With PBEsol, we obtain for tetragonal SiS2 (I-42d) a lattice thermal conductivity at 300 K, averaged over x, y and z of 10.49 W m⁻¹ K⁻¹, a phonon thermal conductivity κph in the plane normal to c at 300 K of 9.475 W m⁻¹ K⁻¹, a c-axis lattice thermal conductivity at 300 K of 12.53 W m⁻¹ K⁻¹ and a mean phonon thermal conductivity κph at 300 K, excluding phonon-isotope scattering of 10.65 W m⁻¹ K⁻¹.

With PBEsol, we obtain for stannite Cu2HgSiTe4 (I-42m) (remark: doubtful) a lattice thermal conductivity at 300 K, averaged over x, y and z of 3.312 W m⁻¹ K⁻¹, a phonon thermal conductivity κph in the plane normal to c at 300 K of 3.550 W m⁻¹ K⁻¹ and a mean phonon thermal conductivity κph at 300 K, excluding phonon-isotope scattering of 3.352 W m⁻¹ K⁻¹.

With PET-OMat-S+D3(BJ) (machine-learned potential), we obtain for BeCd2Te3 (Cmc21) a lattice thermal conductivity at 300 K, averaged over x, y and z of 3.638 W m⁻¹ K⁻¹ and a mean phonon thermal conductivity κph at 300 K, excluding phonon-isotope scattering of 3.703 W m⁻¹ K⁻¹.

With PET-OMat-S (machine-learned potential), we obtain for MgZn₂O₃ (I4̄m2) (6 GPa) a lattice thermal conductivity at 300 K, averaged over x, y and z of 34.53 W m⁻¹ K⁻¹, a phonon thermal conductivity κph in the plane normal to c at 300 K of 38.52 W m⁻¹ K⁻¹ and a mean phonon thermal conductivity κph at 300 K, excluding phonon-isotope scattering of 37.54 W m⁻¹ K⁻¹.